Simulation summary

compound, space group, theory, magnetic moment per atom [μB/atom]
La2InAlO6, "R-3, #148", DFT-r2SCAN, 0.00
K2CuIO6, "P-3m1, #164", DFT-r2SCAN, 0.00
wurtzite manganese(II) oxide, -, DFT-HSE06, 0.00
GaAl(BO3)2, "R-3, #148", DFT-PBE, 0.00
TlBa2O3Br, P63/mmc, DFT-r2SCAN, 0.00
CrVO4-type thallium(III) phosphate, -, DFT-r2SCAN, 0.00
BeCrN2, "P63mc, #186", DFT-r2SCAN, 0.00
lithium periodate, "P2/c, #13", rev-vdW-DF2, 0.00
TiVNi2Si2, "Pmn21, #31", DFT-r2SCAN, 0.16
AlVN2, "P63/mmc, #194", DFT-r2SCAN, 0.00
baddeleyite-type niobium oxynitride, -, r²SCANh, 0.00
strontium chromite, "P1, #1", r²SCAN+U, 0.00
KNi2F6, Fm-3m, PBE+U, 0.33
Na4CuMn5O10, "P-1, #2", r²SCAN+U, 0.00
La2AuTl, P4/mmm, DFT-r2SCAN, 0.00
KZnSb5O12, "R-3m, #166", DFT-r2SCAN, 0.00
Sc2PdPt3Al2, "Pn-3m, #224", DFT-PBE, 0.00
Sr2CoIrO6, P-1, r²SCAN+U, 0.40
magnesium oxide, -, r²SCAN+rVV10, 0.00
Cs2PdSb2, "Cmcm, #63", DFT-PBE, 0.00
MnHfO4, "P2/c, #13", r²SCAN+rVV10, 0.00
MgOsSi, "I4mm, #107", DFT-r2SCAN, 0.00
CsNpO4, "Cmcm, #63", DFT-PBE, 0.00
sulfur dichloride, "P212121, #19", r²SCAN+D4, 0.00